Computed values

r2SCAN+rVV10 gives IrLa4S3 (I4/mmm) an electron occupation of the 3p subshell per sulfur atom of 4.5 and a DOS-weighted average of E − EF over occupied S 3p states of -4.33 eV.

r2SCAN gives ZrVB3 (Cmcm) an electron occupation of the 4d subshell per zirconium atom of 3.0, a DOS-weighted average of E − EF over occupied Zr 4d states of -3.79 eV, an electron occupation of the 3d subshell per vanadium atom of 3.8, a DOS-weighted average of E − EF over occupied V 3d states of -2.19 eV, an electron occupation of the 2p subshell per boron atom of 2.5 and a DOS-weighted average of E − EF over occupied B 2p states of -4.47 eV.

r2SCAN+rVV10 gives SnAg2Te2Se (Cmc21) an electron occupation of the 4d subshell per silver atom of 9.9, a barycentre of the filled part of the Ag 4d band referenced to the valence band edge Ev of -3.87 eV, an electron occupation of the 5s subshell per tin atom of 1.4, a barycentre of the filled part of the Sn 5s band referenced to the valence band edge Ev of -8.28 eV, an electron occupation of the 5p subshell per tin atom of 2.1 and an electron occupation of the 5s subshell per tellurium atom of 1.8.

r2SCAN gives GaAu6Cu2 (P42/mnm) an electron occupation of the 4p subshell per gallium atom of 2.6 and a DOS-weighted average of E − EF over occupied Ga 4p states of -4.64 eV.

r2SCAN predicts that ZnCuSrGe2 (I-4m2) has an electron occupation of the 3d subshell per copper atom of 9.8, a DOS-weighted average of E − EF over occupied Cu 3d states of -3.18 eV, an electron occupation of the 3d subshell per zinc atom of 10, a DOS-weighted average of E − EF over occupied Zn 3d states of -7.74 eV, an electron occupation of the 4s subshell per germanium atom of 1.6 and a DOS-weighted average of E − EF over occupied Ge 4s states of -8.85 eV.

r2SCAN gives Ba2PdInO6 (Fm-3m) an electron occupation of the 5p subshell per barium atom of 5.9, a DOS-weighted average of E − EF over occupied Ba 5p states of -10.33 eV, an electron occupation of the 4d subshell per palladium atom of 7.7, a DOS-weighted average of E − EF over occupied Pd 4d states of -4.20 eV, an electron occupation of the 5s subshell per indium atom of 0.5 and a DOS-weighted average of E − EF over occupied In 5s states of -5.92 eV.

r2SCAN+rVV10 predicts that C16H13F6N5O (P1) has an electron occupation of the 2p subshell per carbon atom of 2.5, a barycentre of the filled part of the C 2p band referenced to the valence band edge Ev of -5.61 eV, an electron occupation of the 1s subshell per hydrogen atom of 0.7, a barycentre of the filled part of the H 1s band referenced to the valence band edge Ev of -5.61 eV, an electron occupation of the 2p subshell per oxygen atom of 4.7 and a barycentre of the filled part of the O 2p band referenced to the valence band edge Ev of -3.06 eV.

r2SCAN+rVV10 gives Cs2LiVS4 (Fddd) an electron occupation of the 5p subshell per cesium atom of 6.0, a barycentre of the filled part of the Cs 5p band referenced to the valence band edge Ev of -7.38 eV, an electron occupation of the 3d subshell per vanadium atom of 3.7, a barycentre of the filled part of the V 3d band referenced to the valence band edge Ev of -2.12 eV, an electron occupation of the 3p subshell per sulfur atom of 4.8 and a barycentre of the filled part of the S 3p band referenced to the valence band edge Ev of -1.58 eV.

r2SCAN predicts that ZnGdSbO (P4/nmm) has an electron occupation of the 5d subshell per gadolinium atom of 1.4, a barycentre of the filled part of the Gd 5d band referenced to the valence band edge Ev of -4.90 eV, an electron occupation of the 4f subshell per gadolinium atom of 7.1, a barycentre of the filled part of the Gd 4f band referenced to the valence band edge Ev of -5.69 eV, an electron occupation of the 3d subshell per zinc atom of 10 and a barycentre of the filled part of the Zn 3d band referenced to the valence band edge Ev of -7.96 eV.

r2SCAN+rVV10 gives C6H6NBr (P21/m) an electron occupation of the 2p subshell per carbon atom of 2.8, a barycentre of the filled part of the C 2p band referenced to the valence band edge Ev of -4.51 eV, an electron occupation of the 1s subshell per hydrogen atom of 0.7, a barycentre of the filled part of the H 1s band referenced to the valence band edge Ev of -5.26 eV, an electron occupation of the 2p subshell per nitrogen atom of 3.6 and a barycentre of the filled part of the N 2p band referenced to the valence band edge Ev of -3.50 eV.

r2SCAN gives In2AgCuPd2Zr2 (P-4m2) an electron occupation of the 4d subshell per zirconium atom of 3.1, a DOS-weighted average of E − EF over occupied Zr 4d states of -2.31 eV, an electron occupation of the 4d subshell per palladium atom of 9.2, a DOS-weighted average of E − EF over occupied Pd 4d states of -3.42 eV, an electron occupation of the 3d subshell per copper atom of 9.7 and a DOS-weighted average of E − EF over occupied Cu 3d states of -3.21 eV.

r2SCAN predicts that AgSc(CO3)2 (C2/c) has an electron occupation of the 2p subshell per oxygen atom of 4.8 and a barycentre of the filled part of the O 2p band referenced to the valence band edge Ev of -3.95 eV.

r2SCAN+rVV10 gives C3H5N3O4S (P-1) an electron occupation of the 2p subshell per carbon atom of 2.3, a barycentre of the filled part of the C 2p band referenced to the valence band edge Ev of -5.17 eV, an electron occupation of the 1s subshell per hydrogen atom of 0.6, a barycentre of the filled part of the H 1s band referenced to the valence band edge Ev of -5.89 eV, an electron occupation of the 2p subshell per oxygen atom of 4.6 and a barycentre of the filled part of the O 2p band referenced to the valence band edge Ev of -3.39 eV.

r2SCAN predicts that Mn8Si2B3 (Pmmn) has an electron occupation of the 3d subshell per manganese atom of 5.8, a DOS-weighted average of E − EF over occupied Mn 3d states of -2.61 eV, an electron occupation of the 3p subshell per silicon atom of 3.2, a DOS-weighted average of E − EF over occupied Si 3p states of -4.15 eV, an electron occupation of the 2p subshell per boron atom of 2.8 and a DOS-weighted average of E − EF over occupied B 2p states of -4.58 eV.

r2SCAN predicts that PdSc3C4 (Immm) has an electron occupation of the 3d subshell per scandium atom of 1.8, a DOS-weighted average of E − EF over occupied Sc 3d states of -3.15 eV, an electron occupation of the 4d subshell per palladium atom of 8.8, a DOS-weighted average of E − EF over occupied Pd 4d states of -4.60 eV, an electron occupation of the 2p subshell per carbon atom of 3.3 and a DOS-weighted average of E − EF over occupied C 2p states of -4.66 eV.

r2SCAN predicts that Sn3InPt2Ca2 (Cm) has an electron occupation of the 5s subshell per tin atom of 1.5, a DOS-weighted average of E − EF over occupied Sn 5s states of -7.75 eV, an electron occupation of the 5p subshell per tin atom of 3.0 and a DOS-weighted average of E − EF over occupied Sn 5p states of -3.36 eV.